Computed values

When Ag3PS4 (silver thiophosphate) (Pmn21) is calculated with a fit to the RPA's screening (on r2SCAN's bands), the screening parameter μ is 1.29 Å⁻¹.

We ran a fit to the RPA's screening (on r2SCAN's bands) on Ga2SnSiS6 (Fdd2) and found that its screening parameter μ is 1.22 Å⁻¹.

When InAl3As4 (P-43m) is calculated with a fit to the RPA's screening (on r2SCAN's bands), the screening parameter μ is 1.17 Å⁻¹.

We ran a fit to the RPA's screening (on r2SCAN's bands) on GaAl7N8 (Cm) and found that its screening parameter μ is 1.39 Å⁻¹.